Compound, System, Functional, Remark, Result
"β-Si3N4(0001) (6.0 NH2/nm², 6.0 NH/nm²)", "N atom (in Cl3H3N2W; bonded to H, N and W) of the adsorbed product of the step N-WCl4* + N2H4 → N-WCl3(NHNH2)* + HCl (earlier: WCl5 binds at N-H and loses Cl as HCl), coverage 0.67 per nm²", r²SCAN ΔSCF on r²SCAN+rVV10 geometries, "its lab check passed, but had no case like this; the product may have lower forms", "N 1s core-level binding energy (CLBE, from the surface's pre-adsorption vacuum level, aligned to one measured peak) 402.33 eV; ΔE_B(N 1s) relative to the substrate line 1.91 eV; initial-state N 1s chemical shift referenced to the substrate signal 1.69 eV; relaxation contribution to the N 1s chemical shift with respect to the substrate peak 0.22 eV"
"fluorinated monoclinic HfO2(-111), with 18.3 F per nm²", "N atom (bonded to N and C, and to Hf of the surface) of intact adsorbed benzotriazole, coverage 0.76 per nm²", r²SCAN ΔSCF on r²SCAN+rVV10 geometries, "its lab check passed, but had no case like this; the surface is metastable, as it has a lower form; a bond of the surface opens", "N 1s core-level binding energy (CLBE, from the surface's pre-adsorption vacuum level, aligned to one measured peak) 407.17 eV"
clean (10-10)-oriented GaN surface, "surface N atom (bonded to H and 3 Ga; level with the adsorbate-free surface's top heavy atom) beside reacted iPrOH (split into C3H7O (on Ga) and H (on N)), coverage 1.01 per nm²", HSE06 ΔSCF on r²SCAN+rVV10 geometries, "its lab check passed, but had no case like this; other products may be lower", "N 1s core-level binding energy (CLBE, from the surface's pre-adsorption vacuum level, aligned to one measured peak) 402.57 eV; ΔE_B(N 1s) relative to the substrate line 0.78 eV"